DFT results

Within GW (G0W0 from PBE), zinc-blende beryllium sulfide (space group F-43m) (at 6 GPa) is found to have a theoretical band gap of 4.26 eV. In the lab, BeS (F-43m) at ambient pressure shows a band gap of 5.5 eV.
LiBGeO4 (space group I-4) (-0.8% biaxial strain in the (001) plane) was studied in HSE06@PBE, where its theoretical band gap equals 6.70 eV.